According to MACE-MPA-0 (machine-learned potential), PbGeO2 (space group Cmc21) has an E_form of -1.20 eV per atom.
According to r2SCAN, Ga3Al2P3As2 (space group Imm2) has an E_form of -0.56 eV per atom.
According to PBE, RuAs4 (space group P21/c) has an E_form of -0.15 eV per atom.
According to PBE, CuCo3 (space group P-6m2) has an E_form of 0.07 eV per atom.
According to PBEsol, HgZnTe2 (space group P3m1) has an E_form of -0.24 eV per atom.
At the LDA level, Sn3ZnO4 (space group P4mm) (remark: doubtful: it includes the strain energy of another functional's geometry) shows an E_form of -1.28 eV per atom.
At the WC level, CuInNF (space group P3m1) shows an E_form of -0.54 eV per atom.
According to PBE, Lu4Sb3P (space group Pm-3m) has an E_form of -1.07 eV per atom.
According to WC, SnMoS4 (space group Imma) has an E_form of -0.53 eV per atom.
According to PBEsol, In2TaNb3Ge4Sb2 (space group I4mm) has an E_form of -0.20 eV per atom.
According to PBE+D3, Al4P2AsSb (space group Cm) has an E_form of -0.44 eV per atom.
According to PET-MAD-S 1.6 (machine-learned potential), ZrSiC2 (space group P63mc) has an E_form of -0.11 eV per atom.
According to rev-vdW-DF2, Ti4VN5 (space group Immm) (remark: doubtful: it includes the strain energy of another functional's geometry) has an E_form of -1.79 eV per atom.
According to MACE-MPA-0 (machine-learned potential), Al5BAs6 (space group P3m1) has an E_form of -0.28 eV per atom.
At the LAK level, Zr2NTe (space group Pmm2) (remark: doubtful: it includes the strain energy of another functional's geometry) shows an E_form of -0.80 eV per atom.
According to PBEsol, In2AlP2As (space group P3m1) has an E_form of -0.27 eV per atom.